Computed values

Compound	Space group	System	experiment	Functional	Remark	Surface energy per unit area [J/m^2]
Ta2Si	I4/mcm	(101) surface, 9.7 Å film	-	MACE-MPA-0 (machine-learned potential)	-	2.51
NbIrSi	Pnma	(001) surface, 10.9 Å film	-	PBEsol	-	3.13
NiAs-type VP	P63/mmc	(10-10) surface, 10.7 Å film	-	PBEsol	-	1.90
(110) cubic Li-Ag-Cd compound Li₂AgCd surface	#216	film 11.4 angstroms in thickness	-	PBEsol	-	0.82
(010) baddeleyite-type HfO₂ surface	-	film 10.4 angstroms in thickness	-	CHGNet 0.3.0 (machine-learned potential)	-	1.84
(111) Cu3Au-type HfRh₃ surface	-	film 4.5 angstroms in thickness	-	SevenNet-0 (machine-learned potential)	-	1.75
(010) monoclinic Al₃NPSb surface	#8	film 5.4 angstroms in thickness	-	PET-OMAD-S (machine-learned potential)	-	0.78
ScGaAl2P4	P4/mmm	(110) surface, 7.7 Å film	-	WC	doubtful: it includes the strain energy of another functional's geometry	0.71
(0001) beta-Ge₃N₄ surface	#176	film 7.7 angstroms in thickness	-	PBEsol+D3	doubtful: it includes the strain energy of another functional's geometry	2.36
(10-10) WZ GaAs surface	-	film 6.9 angstroms in thickness	GaAs (F-43m): surface energy 0.87 J/m² ((110) face, fracture energy, fracture experiments)	RPBE+D3	doubtful: it includes the strain energy of another functional's geometry	0.69
(0001) hexagonal Ru-Ga compound Ru₃Ga surface	#194	film 6.5 angstroms in thickness	-	RPBE	doubtful: it includes the strain energy of another functional's geometry	1.38
(100) orthorhombic NiZnAs₂Te₂ surface	#31	film 4.3 angstroms in thickness	-	PET-OMat-S (machine-learned potential)	-	0.28